Computed values

compound; space group; system; functional; remark; result
Hf2IrSi2; -; (100) thin film, about 8 Å thick (on the ordered crystal's own axes), with Co for the outermost Ir; DFT (PBEsol); -; "average DOS within approximately ±0.2 eV of the Fermi level 0.832 states/eV per atom; spin polarisation in the vicinity of the Fermi level 2.66 %; highest spin magnetic moment among all atomic sites 0.372 Bohr magnetons"
Pt3Pd2Ga; C2/m; (010) surface, 12.5 Å film; DFT (PBEsol); -; average DOS within approximately ±0.2 eV of the Fermi level 1.165 states/eV per atom
IrPt; I41/amd; (001) surface, 11.6 Å film; HSE06 hybrid DFT; -; average DOS within approximately ±0.2 eV of the Fermi level 0.930 states/eV per atom
TaCoNi; I4mm, tetragonal; -; r2SCAN meta-GGA; -; "average DOS within approximately ±0.2 eV of the Fermi level 0.802 states/eV per atom; average Fermi velocity 2.217 10⁵ m/s; spin polarisation in the vicinity of the Fermi level -47.73 %; highest spin magnetic moment among all atomic sites 1.116 Bohr magnetons"
FeTi2Si2; P4/mbm, tetragonal; -; r2SCAN+rVV10; -; "average DOS within approximately ±0.2 eV of the Fermi level 0.439 states/eV per atom; spin polarisation in the vicinity of the Fermi level -19.14 %; highest spin magnetic moment among all atomic sites 2.275 Bohr magnetons"
CoPtNiAl; R3m, rhombohedral; -; DFT-LDA; -; "average DOS within approximately ±0.2 eV of the Fermi level 1.206 states/eV per atom; average Fermi velocity 2.382 10⁵ m/s; spin polarisation in the vicinity of the Fermi level -45.01 %; highest spin magnetic moment among all atomic sites 1.002 Bohr magnetons"
ZrIrCu; Cmcm, orthorhombic; (100) surface, 8.4 Å film; HSE06 hybrid DFT; -; average DOS within approximately ±0.2 eV of the Fermi level 0.458 states/eV per atom
Sc2Cu2Bi; P4/mbm, tetragonal; (101) surface, 8.4 Å film; DFT (PBEsol); -; average DOS within approximately ±0.2 eV of the Fermi level 0.687 states/eV per atom
YCuSi; P6_3/mmc, hexagonal; (11-20) surface, 8.2 Å film; DFT-LDA; -; average DOS within approximately ±0.2 eV of the Fermi level 0.478 states/eV per atom
LaPdAuSn2; P4/nmm, tetragonal; (100) surface, 6.9 Å film; r2SCAN+SOC; -; average DOS within approximately ±0.2 eV of the Fermi level 0.724 states/eV per atom
ScFe6Ge4; R-3m, rhombohedral; (0001) surface, 6.5 Å film; r2SCAN+rVV10; not the ground state; "average DOS within approximately ±0.2 eV of the Fermi level 0.614 states/eV per atom; spin polarisation in the vicinity of the Fermi level -5.03 %; highest spin magnetic moment among all atomic sites 2.933 Bohr magnetons"
FeCo4; -; (0001) thin film, about 8 Å thick ({111} on the underlying cubic axes), with Pt for the outermost Co; vdW-DF2; -; "average DOS within approximately ±0.2 eV of the Fermi level 0.957 states/eV per atom; spin polarisation in the vicinity of the Fermi level -43.59 %; highest spin magnetic moment among all atomic sites 2.589 Bohr magnetons"